{"compound": "CH2C(CH)CH2 adsorbed on Ru(0001) precovered with 12.6 O per nm²", "system": "1.59 nm² cell", "method": "rev-vdW-DF2", "smallest bond length between C of the adsorbate and Ru of the surface [angstrom]": 2.06, "r_max(C–H), adsorbate-internal bonds [angstrom]": 1.10, "longest intra-adsorbate C-C bond length [angstrom]": 1.47}